Simulation summary

| Compound | Case | Theory | Remark | Result |
|---|---|---|---|---|
| fluorinated monoclinic HfO2(-111), with 18.3 F per nm² | reaction Hf* + 4 F* + NMe3(g) → Hf vacancy + HfF4(NMe3)(g) at a top Hf atom (originally bonded to 6 F; already out on the surface, 6.3 Å from its lattice site), in a rebuilt form of the surface, 1.31 nm² cell | RPBE//r²SCAN+rVV10 | not checked against measurements; the surface has many rebuilt forms, and lower ones may exist; the surface is metastable, as it has a lower form | overall reaction energy per removed atom 0.28 eV |
| Al–P bond cleavage in AlCl2(H2O)-PH2 (a cluster model of AlP) by HCl in aqueous solution | route starting with metal binding of the new group, in 1 M pre-associated etchant with 3 extra explicit solvent waters | ωB97M-V/SMD//B3LYP-D4 | this method missed its lab check; includes the metal's uptake of water; the metal may hold too few waters | electronic energy ΔE of the prereaction complex referenced to the free reactants -52.0 kJ mol⁻¹; TS1 (H transfer) ΔEel vs. infinitely separated reactants -24.0 kJ mol⁻¹; electronic energy of the first intermediate relative to the separated reactants (with the bond whole and no new group other than water on the metal) -154.5 kJ/mol; second-transition-state electronic energy ΔE measured from the isolated reactants (Al–Cl bond making) -109.5 kJ mol⁻¹; electronic energy of the second intermediate (bond intact, new non-water ligand on the metal) relative to separated reactants -136.4 kJ mol⁻¹; electronic energy of the aluminum–phosphorus bond cleavage transition state (TS3) referenced to the infinitely separated reactants -132.8 kJ mol⁻¹ |